When Co5NiSi6 (C2/m) is calculated with PBEsol, the volume per atom is 10 Å³/atom.
We ran rev-vdW-DF2 on TaW3S5Te3 (P3m1) and found that its computed E_gap is 0.0 eV.
When Ce2Pt4ZnAl3 (P-4m2) (on the lattice of Ce2Pt4ZnSn3) is calculated with LDA, the net magnetic moment μ is 0.2 Bohr magnetons per atom.
When RhPd3 (Pmmn) is calculated with HSEsol, the computed E_gap is 0.0 eV.
When Lu2CuN3 (Immm) is calculated with r²SCAN, the volume per atom is 12 Å³/atom.
We ran r²SCAN on ZrGe (P6_3/mmc) and found that its a is 3.823 Å, its length of lattice vector c is 6.781 Å, its density is 6.339 g cm⁻³ and its mean nearest-neighbour (NN) spacing is 2.783 Å.
When Hf3PtCu2Zn3 (P-62m) is calculated with r²SCAN, the E_form is -0.4 eV atom⁻¹.
When CO2 (R-3c) (at 1 GPa) is calculated with r2SCAN+D3(BJ), the median optical transition energy is 9.927 eV.
When Mg2Cd5Se2Te5 (R3m) is calculated with PBEsol, the directionally averaged hole effective mass (harmonic mean) is 0.203 m₀.
When CdSnMg2Te4 (I-4) is calculated with r²SCAN, the energy at which optical absorption first reaches 10 per micrometre is 1.828 eV, the R(589 nm) is 27.42 %, the refractive index at a wavelength of 589 nm is 2.795, the imaginary refractive index (589 nm) is 1.000, the refractive index at a wavelength of 193 nm is 1.488 and the imaginary refractive index (193 nm) is 2.086.
When K2SnHfSe4 (P-1) is calculated with BEEF-vdW (remark: doubtful: it includes the strain energy of another functional's geometry), the E_form is -1.0 eV atom⁻¹.
When α-PbO2-type GeO2 (Pbcn) (-1% biaxial strain in the (010) plane) is calculated with SevenNet-0 (machine-learned potential), the energy relative to the unstrained structure is 2.377 meV per atom and the mean in-plane stress (negative in compression) is -4.052 GPa.
When InAl5N5Sb (Cm) is calculated with AM05 (remark: doubtful: it includes the strain energy of another functional's geometry), the E_form is -0.7 eV atom⁻¹.
When TiNb3S8 (P-3m1) (-3% biaxial strain in the (0001) plane) is calculated with optB88-vdW, the mean density of states in a window of roughly ±0.4 eV centred on EF is 0.460 states/eV per atom.
We ran PBEsol on OsGaO4 (P2_1/c) (-1% biaxial strain in the (100) plane) and found that its mean density of states in a window of roughly ±0.4 eV centred on EF is 0.554 states/eV per atom, its energy relative to the unstrained structure is 2.935 meV per atom and its mean in-plane stress (negative in compression) is -4.239 GPa.
We ran r2SCAN+D3(BJ) on ordered SbGaS0.5Se2.5 (P-3m1) (+0.5% uniaxial strain along [11-20]) and found that its volume per atom is 24 Å³/atom.